Calculated properties

With CCSD(T)//ωB97X-D3(BJ), we obtain for the gas-phase ion-pair formation e⁻ + Si(SiMe3)F3 → SiF3⁻ + SiMe3⁺ + e⁻ (remark: not checked against measurements) a thermochemical threshold energy at 0 K of 7.64 eV.
Calculations on a Zn atom (bonded to 4 O; 3.86 Å from the defect) at an O vacancy (charge 0; the missing O was bonded to 2 In and 1 Zn; nearest metals Zn at 1.2 Å, In at 1.9 Å, In at 2.1 Å, Zn at 3.2 Å and Zn at 3.4 Å) in amorphous ternary oxide containing indium and zinc in a mole ratio of 1 to 3 with DFT-r2SCAN (remark: not checked against measurements; a learned potential made the glass; with the core hole its sign may differ) yield an initial-state Zn 1s binding-energy shift (relative to its element's mean in the defect-free film) of 0.39 eV and an initial-state Zn 1s binding-energy shift (relative to the same atom without the defect) of -0.03 eV.
With r2SCAN+rVV10, we obtain for the band of the bend of OH bonded to two Zn (the lower in wavenumber of 2 such; one mode per cell) at the reacting site after the step O-H* + MoO2Cl2 → O-MoO2Cl* + HCl on amorphous InGaZnO4 surface with 6.9 OH groups per nm² (slab model with a cell area of 1.2 nm²) (remark: not checked against measurements; one small patch, and a learned potential made the glass; the product may have lower forms) an infrared intensity (per cell, field normal to the surface) of 0.4 km/mol.
With DFT-r2SCAN, we obtain for interstitial Be (Be(i)) diffusion in zircon-type ZrSiO4 (path: the lowest for long-range travel along one line, charge +2) (remark: not checked against measurements) a migration barrier at a hydrostatic volume change of -1.5% of 0.376 eV, a migration barrier at a hydrostatic volume change of +1.5% of 0.349 eV, a migration barrier at -2% biaxial strain in the (001) plane of 0.423 eV, a migration barrier at +2% biaxial strain in the (001) plane of 0.305 eV, a migration barrier at -1% strain under uniaxial stress along [100] in the most favourable orientation of 0.371 eV and a migration barrier at +1% strain under uniaxial stress along [100] in the most favourable orientation of 0.346 eV.
With r2SCAN+rVV10, we obtain for one Si atom on free-standing monolayer 1H-MoS2 with two S vacancies, one in each face and as close as they can be (where it lands) a harmonic wavenumber of the guest with the sheet held still (highest mode) of 395 cm-1, a harmonic wavenumber of the guest with the sheet held still (2nd highest mode) of 394 cm-1 and a harmonic wavenumber of the guest with the sheet held still (3rd highest mode) of 350 cm-1.
With r2SCAN ΔSCF on r2SCAN+rVV10 geometries, we obtain for a Cl atom (bonded to Al; one of 2 alike) of intact adsorbed AlCl3 on clean Ge(100)-p(2×2) with buckled dimers (adsorbate coverage of 0.78 per nm²) (remark: its lab check passed, but had no case like this) a core-level Cl 2p3/2 binding energy (from the vacuum level of the adsorbate-free surface, calibrated to one measured line) of 203.60 eV.
Calculations on interstitial Ru in amorphous As2Se3 (charge q = 0, average of all cells) with DFT-r2SCAN (remark: not checked against measurements; a learned potential made the glass; the guest binds to a flaw of the glass in some cells; a lower path may be missing) yield a barrier to migrate 10 Å from its lowest site of 2.57 eV.
Calculations on an O atom (bonded to Ru, and to Hf of the surface) of intact adsorbed RuO4 on amine-functionalized monoclinic HfO2(001) bearing 3.8 bridging NH2 and 3.8 bridging OH groups per square nanometer (adsorbate coverage of 0.95 per nm²) with r2SCAN ΔSCF on r2SCAN+rVV10 geometries (remark: its lab check passed, but had no case like this; the surface is metastable, as it has a lower form; less sure, as electrons probably drifted into a level that the hole pulls down) yield a core-level O 1s binding energy (from the vacuum level of the adsorbate-free surface, calibrated to one measured line) of 536.72 eV, a core-level O 1s binding-energy shift (relative to the substrate's own line) of 2.01 eV and a final-state (screening) part of the O 1s shift (relative to the substrate's own line) of -1.04 eV.